Simulation summary

atomic O adsorbed on bare α-quartz SiO2(0001), closed by siloxane bridges, coverage 0.70 per nm² by r2SCAN+rVV10 => shortest nonbonded distance from adsorbate O to surface O 2.58 Å